First-principles data

According to r²SCAN+D3(BJ), monoclinic Pt3TeS5 [Cm, No. 8] has a formation energy from the elements of -0.48 eV per atom.

At the MACE-MPA-0 (machine-learned potential) level, cubic Ti3V5Cr16 [P-43m, No. 215] shows a formation energy from the elements of -0.02 eV per atom.

According to PET-MAD-S 1.6+D3(BJ) (machine-learned potential), monoclinic ordered Sn0.8Ge0.2S0.2Se1.8 [Cm, No. 8] has a formation energy from the elements of -0.39 eV per atom.

At the DFT (r2SCAN) level, PbInGaO4 [Imma] shows a formation energy from the elements of -1.70 eV per atom.

According to PET-OMAD-S (machine-learned potential), rhombohedral Sr2CaPt7Al2 [R-3m, No. 166] has a formation energy from the elements of -0.94 eV per atom.

At the DFT (PBEsol) level, orthorhombic Ag3BiTe4 [Pmn21, No. 31] shows a formation energy from the elements of 0.04 eV per atom.

At the WC level, Ga5NPAs3 [Cm] (remark: doubtful: it includes the strain energy of another functional's geometry) shows a formation energy from the elements of -0.30 eV per atom.

At the MS2 level, tetragonal ordered Ti3Mo1.5W0.5Rh [I4mm, No. 107] (remark: doubtful: it includes the strain energy of another functional's geometry) shows a formation energy from the elements of -0.32 eV per atom.

At the WC level, Mg2SnGe2O8 [C2/m] shows a formation energy from the elements of -2.09 eV per atom.

At the mBEEF level, monoclinic FrCdI3 [C2/m, No. 12] (remark: doubtful: it includes the strain energy of another functional's geometry) shows a formation energy from the elements of -1.24 eV per atom.

At the DFT (PBEsol) level, Hf2WSi2 [P4/mbm] shows a formation energy from the elements of -0.77 eV per atom.

As measured, CuAsSe2 (phase not stated) has a formation enthalpy of -73.8 kJ/mol (298 K, EMF). At the DFT (PBEsol) level, orthorhombic CuAsSe2 [Pna21, No. 33] shows a formation energy from the elements of -0.05 eV per atom.